Calculated properties

[SevenNet-l3i5+D3(BJ) (machine-learned potential)] CCdFKO₃ in P6̄m2: enthalpy of formation = -1.81 eV atom⁻¹
[PBEsol] Nb3Ru6Ti2Al in Immm: enthalpy of formation = -0.52 eV atom⁻¹
[PBEsol+D3(BJ)] Ca₂GeP₂ in Cmc2₁ (remark: doubtful: it includes the strain energy of another functional's geometry): enthalpy of formation = -0.90 eV atom⁻¹
[PET-OMat-S (machine-learned potential)] Cd₄S₃Te in C2/c: enthalpy of formation = -0.43 eV atom⁻¹
[rSCAN] BGaV₄ in P4/mcc (remark: doubtful: it includes the strain energy of another functional's geometry): enthalpy of formation = -0.38 eV atom⁻¹
[PET-OMAD-S (machine-learned potential)] AsCuSe₄ in I4₁md: enthalpy of formation = 0.17 eV atom⁻¹
[MACE-MPA-0 (machine-learned potential)] Co₃NbTi₂ in P4/mmm: enthalpy of formation = -0.29 eV atom⁻¹
[MS2] LiNbO₆Sc₂ in R3 (remark: doubtful: it includes the strain energy of another functional's geometry): enthalpy of formation = -3.12 eV atom⁻¹